DFT results

We ran HISS on H_i in amorphous InGaZnO4 generated with a cooling rate of 270 K/ps (168-atom cell, configuration 2) (remark: a learned potential made the glass; not checked against measurements) and found that its conduction band minimum minus the (+1/-1) transition level from the lowest formation energy over sites in each charge state (only the hydride included for -1) is -0.48 eV and its (+1/-1) charge transition level below the conduction band minimum, between the most stable site of each charge state is -0.17 eV.
When vacancy-mediated zinc diffusion on the cobalt sublattice in alpha-Co (path: the lowest for long-range travel within one plane) is calculated with RPBE (remark: a rival form or path lies close; this method missed its lab check), the migration barrier at a hydrostatic volumetric strain of -1.5% is 0.946 eV, the migration barrier at a hydrostatic volumetric strain of +1.5% is 0.883 eV, the activation energy for migration under -2% biaxial strain in the (001) plane is 0.998 eV, the activation energy for migration under +2% biaxial strain in the (001) plane is 0.782 eV, the activation energy for migration in the most favorable orientation, uniaxially stressed along [100] to -1% strain is 0.889 eV and the activation energy for migration in the most favorable orientation, uniaxially stressed along [100] to +1% strain is 0.876 eV.
We ran scalar-relativistic Hartree-Fock on an isolated neutral Ge–Tl atom pair (most stable electronic state found, E = 0 for the dissociated atoms) (remark: not checked against measurements) and found that its V(r = 0.35 Å) is 8956.7 eV, its V(r = 0.4 Å) is 6171.8 eV, its V(r = 0.45 Å) is 4367.7 eV, its V(r = 0.5 Å) is 3121.1 eV, its V(r = 0.6 Å) is 1647.1 eV and its V(r = 0.7 Å) is 937.6 eV.
We ran CCSD(T)//ωB97X-D3(BJ) on the O-atom transfer RhCl(CO)2(g) + N2O(g) → RhOCl(CO)2(g) + N2(g) (remark: the same calculation in ωB97M-V missed its lab check on transition metals' reaction enthalpies; a large T1 diagnostic) and found that its ΔH_rxn at 298 K is -69.3 kJ mol⁻¹.
When a hydroxyl's O at interstitial H (charge +1) in amorphous oxide of In and Ga in the atomic ratio 2:1 is calculated with HSE06 ΔSCF on r²SCAN geometries (remark: a learned potential made the glass; without the cell's charged background, about 0.2 eV higher per unit of positive charge; some sites include a lasting rearrangement of the glass), the O 1s core-level shift (CLS) averaged over 8 sites and referenced to the mean O binding energy in the defect-free film is 1.58 eV, the ΔBE(O 1s) relative to the O mean in the defect-free film (min of 8 sites) is 1.10 eV, the O 1s binding energy minus its mean over O atoms in the defect-free film, highest of 8 sites is 2.09 eV, the site-averaged O 1s CLS in 3-fold indium coordination (3 sites, site BE minus mean O BE in the defect-free film) is 1.63 eV and the average O 1s binding energy of the 3 sites bonded to 1 In and 2 Ga minus the average for O in the defect-free film is 1.81 eV.
When an O atom (bonded to 4 In at 2.15 to 2.19 Å) in amorphous oxide of In and Zn in the atomic ratio 2:1 (undefected host, quenched structure no. 2) is calculated with HSE06 on r²SCAN geometries (remark: such values missed their lab check; a learned potential made the glass), the NQCC C_Q for ¹⁷O is 2.21 MHz.
When a free-standing (111) film of 2 cation layers cut from polar orthorhombic (Pca21) ZrO2 (polar axis c, with 4 H2O taken up on each face per 46 Å² cell) is calculated with one-shot HSE06 on r²SCAN+rVV10 orbitals and geometries (remark: not checked against measurements; some molecules are loosely bound and turn easily; sensitive to the arrangement of H; the k-mesh can miss a band edge), the ionisation energy of the positively polarised face is 6.56 eV, the ionization energy of the negative polar surface is 6.86 eV, the EA (positive polar face) is 0.86 eV, the EA of the negatively polarized surface is 1.16 eV and the theoretical E_g (counting any surface states) is 5.70 eV.
When the carbon interstitial in β-Si3N4 (charge +1, spin 1/2, about C1 symmetry, nucleus: Si with 3 N at 1.71 to 1.74 Å and 1 C at 1.82 Å, 1.82 Å from the atom with the most spin) is calculated with DD-PBE0 on HSE06 geometries (remark: the isotropic part lacks core polarization), the isotropic HFCC of ²⁹Si is 42.7 MHz and the A_dip(²⁹Si) (A∥ = A_iso + 2A_dip) is 2.39 MHz.
We ran DFT-PBEsol on tetragonal (P42/nmc) HfO2 with Fe on 12.5% of the cation sites and compensating vacancies on 3.12% of the O sites (stress-free, one quasi-random Hf28Fe4O62 cell) (remark: the same calculation in r2SCAN+rVV10 missed its lab check; the tetragonal cell is distorted, and is tetragonal only on average) and found that its relative energy with respect to the ferroelectric Pca2_1 phase is -18.8 meV per formula unit.
When LuRe2 (space group P63/mmc) (relaxed using the r2SCAN functional) is calculated with DFT-r2SCAN, the v_F (Fermi-surface average) is 4.66 ×10⁵ m/s.
When Al(iPr-amd)(CH3)* → Al(CH3)* + iPr-amd* on Al/Ni-terminated NiAl(110) (iPr-amd: N,N'-diisopropylacetamidinate) is calculated with rev-vdW-DF2 (remark: DFT didn't follow the whole path), the Al-N bond length in the transition state (breaking bond) is 3.63 Å, the magnitude of the TS imaginary frequency with the slab atoms held fixed is 31 cm^-1, the transition-state net Bader charge of the adsorbate is -0.13 e and the zero-point vibrational energy correction to the forward reaction barrier is -0.05 eV.
When a tantalum substitutional on silicon in zinc-blende Si0.5Ge0.5 (atomically ordered alloy, global-minimum geometry for each charge state q) is calculated with DFT-HSE06 (remark: not checked against measurements), the (+1/0) charge transition level above the VBM at -1.5% hydrostatic volume change is 0.212 eV, the thermodynamic transition level +1/0 above the valence band edge for -2% biaxial strain on (001), in the most stable defect orientation is 0.315 eV, the ε(+1/0) − E_VBM for the lowest-energy orientation under [110] uniaxial stress at -1% strain is 0.138 eV and the ε(+1/0) − E_VBM for the lowest-energy orientation under [110] uniaxial stress at +1% strain is 0.074 eV.
We ran optB88-vdW//r²SCAN+rVV10 on the reaction O-[C4H12NSi]* + Ru(EtCp)2 → O-Ru(EtCp)* + [C4H12NSi]EtCp (Ru(EtCp)2 = bis(ethylcyclopentadienyl)ruthenium) at a full inhibitor layer of bis(dimethylamino)dimethylsilane (bound by SiMe2(NMe2)2 + H* → SiC4H12N* + C2H7N; 2.1 per nm²), less one molecule per cell, on amorphous SiO2 with 4.1 OH per 100 Å² of surface (slab cell with a surface area of 1.45 nm²) (remark: not checked against measurements; one patch of a glass that a learned potential made; the reference layer relaxed to a lower form; the slab has a lower form) and found that its final-state energy with products adsorbed, relative to reactants at infinite separation is 1.85 eV and its ΔE_rxn (separated reactants → separated products) is 3.34 eV.
We ran HSE06 (partly with r²SCAN force constants) + T-matrix and Boltzmann transport on a cobalt substitutional on magnesium in MgO (charge state +1, free-carrier scattering neglected, defect concentration 1 × 10²⁰ cm⁻³) (remark: the same calculation in r2SCAN missed its lab check on dopants that give free carriers; the defect's scattering is probably a little low) and found that its average rate of phonon scattering by defects at 2 THz from bond-stiffness changes alone is 0.020 ns⁻¹, its average rate of phonon scattering by defects at 3 THz from bond-stiffness changes alone is 0.13 ns⁻¹, its average rate of phonon scattering by defects at 4 THz from bond-stiffness changes alone is 0.65 ns⁻¹, its average rate of phonon scattering by defects at 6 THz from bond-stiffness changes alone is 12 ns⁻¹, its average rate of phonon scattering by defects at 8 THz from bond-stiffness changes alone is 65 ns⁻¹ and its average rate of phonon scattering by defects at 12 THz from bond-stiffness changes alone is 84 ns⁻¹.
We ran binary-encounter-Bethe (BEB) theory on Hartree-Fock orbitals with an ωB97M-V threshold on gaseous InMeF2 (name: difluoro(methyl)indium) (remark: not checked against measurements) and found that its electron-impact TICS at 12 eV is 0.0247 Å², its electron-impact TICS at 15 eV is 0.276 Å², its electron-impact TICS at 20 eV is 1.59 Å², its electron-impact TICS at 30 eV is 3.98 Å², its electron-impact TICS at 50 eV is 6.67 Å² and its electron-impact TICS at 70 eV is 7.71 Å².
When Cl on S's site next to O on S's site in 2H-MoS2 (space group P63/mmc) (2H polytype, at the measured lattice, charge +1) is calculated with DFT-r2SCAN, the Mo Bader charge (mean of 3 atoms, 1.8 Å from defect centre) is 1.40 e, the S Bader charge (mean of 6 atoms, 3.4 Å from defect centre) is -0.62 e and the S Bader charge (mean of 6 atoms, 3.7 Å from defect centre) is -0.60 e.
We ran r²SCAN+rVV10 on the band of the bend of OH bonded to two Sn (the lower in wavenumber of 2 such; 6 modes per cell) on hydroxylated rutile SnO2(110), with 4.7 terminal OH and 4.7 bridging OH per nm² (A_cell = 1.3 nm²) (remark: not checked against measurements) and found that its IR intensity per cell with the field normal to the surface is 170 km/mol.
When the reaction CH3NCH2* → CH3N* + CH2* on Si-terminated CoSi2(111) is calculated with harmonic transition-state theory on rev-vdW-DF2 (remark: this method missed its lab check on barriers), the base-10 logarithm of the forward reaction rate constant in s⁻¹ at 200 °C is 3.3, the base-10 logarithm of the forward reaction rate constant in s⁻¹ at 300 °C is 5.1, the base-10 logarithm of the forward reaction rate constant in s⁻¹ at 400 °C is 6.3, the log₁₀(k_−1/s⁻¹), reverse step, per site with θ = 1 for each reacting adsorbate, T = 300 °C is 5.4 and the log10 of the reaction probability per gas-surface collision at 300 °C is -0.8.
When a sulfur substitutional on germanium in ordered Ge0.25Si0.75 (space group P-4m2) (alloy with ordered site occupancies) is calculated with r²SCAN with HSE06 band edges (remark: this method missed its lab check on levels), the ZPL position for electron capture by a center of charge +2 is 0.56 eV, the Franck–Condon shift for electron capture at charge +2 is 0.06 eV and the full width at half maximum of the emission band at 300 K for electron capture at charge +2 is 0.13 eV.
We ran DFT-r2SCAN on filled skutterudite LaRu4P12 (relaxed using the r2SCAN functional) and found that its ρ₀λ product (constant mean free path approximation) is 50.6 ×10⁻¹⁶ Ω m².
We ran DFT-r2SCAN on indium-doped wurtzite GaN (8.33% of cation sites) ((0001) film, +3% epitaxial strain, one Ga44In4N48 SQS supercell) (remark: not checked against measurements) and found that its ε_⊥^S (static, E ⊥ c) is 11.02 and its ε_∥(0) for E ∥ c at fixed strain is 11.36.
When the gas-phase dissociation SeH(OEt) → Se(OEt) + H is calculated with PBE0-D3(BJ)//ωB97X-D3(BJ) (remark: not checked against measurements), the dissociation energy at 0 K is 2.87 eV.
We ran r²SCAN+rVV10 on Si substituting for Ti at the coincidence interface of C54 TiSi2(001) with two sheets of graphene (one antisite atom per 0.59 nm², matched at 1:4 surface cells, rotated by 0.1°, graphene strained by -2.8% and -3.4%, with a the shortest axis and c the longest) (remark: not checked against measurements; an idealized interface, with no sites tried inside the graphene; the antisite atom relaxes over 1 Å off that site) and found that its lowest segregation energy, referenced to a substitutional site in bulk TiSi2 (negative values favour segregation) is -2.68 eV.
We ran r²SCAN on HSE06 geometries on Ca on In's site in bixbyite In2O3 (space group Ia-3) (charge +1, spin 1, on the In site with 6 O at a mean 2.18 Å, about Ci symmetry, nucleus: O with 4 In at 2.14 to 2.32 Å, 2.68 Å from the atom with the most spin, mean of 2 alike) (remark: a lower, rearranged state exists; in a test radical the isotropic part was over 25% off the all-electron value) and found that its ¹⁷O isotropic hyperfine coupling constant is -11.5 MHz and its electron–nuclear dipolar coupling constant T for ¹⁷O (A∥ = A_iso + 2T) is -13.0 MHz.